Computed values

Boltzmann transport at a constant relaxation time (r²SCAN's bands fitted to HSE06's, with spin-orbit coupling) gives wurtzite-stannite Cu2ZnSiS4 (temperature: 300, bands: hse06, doping: 19) a CRTA Seebeck coefficient α at nh = 10¹⁹ cm⁻³ and T = 300 K of 314 uV/K, a conductivity effective mass m*c for 10¹⁹ cm⁻³ p-type doping at 300 K of 0.97 m0, a Nv*K* for 10¹⁹ holes/cm³ at T = 300 K of 1.3, a power factor S²σ at optimal hole doping at 300 K for a relaxation time of 10 fs of 5.3 μW/(cm K²), a maximum p-type power factor along the best axis at 300 K (τ = 10 fs) of 9.5 μW/(cm K²) and a p-type PF_best/PF_worst at 300 K and the optimal doping for the best axis of 4.2.